Crystal, Space group, Theory, Electron band mass [m_0]
cesium holmium erbium selenide (Cs4Ho3ErSe8), R-3m, r2SCAN+rVV10, 0.45
platinum chromium hafnium oxide (PtCrHfO6), P4_2nm, DFT-r2SCAN, 3.50
chalcopyrite AgInS2, I-42d, DFT-r2SCAN, 0.15
C36H30I2P2Pd, P-1, r2SCAN+rVV10, 3.80
SrAu2O4, I41/a, DFT-r2SCAN, 2.90
C10H21NO7Zn, P-1, r2SCAN+rVV10, 11.00
AgO5PaSi, C2/c, DFT-r2SCAN, 43.00
Na3In3HfS8, R-3m, DFT-r2SCAN, 0.55
O8P2W, Pnma, DFT-r2SCAN, 1.40
C6H2PO2F5, P2_1, r2SCAN+rVV10, 5.90
cesium rubidium vanadium bromide (Cs2RbVBr6), Fm-3m, r2SCAN+U+rVV10, 15.00
CaNPSr2, P4/mmm, DFT-r2SCAN, 0.27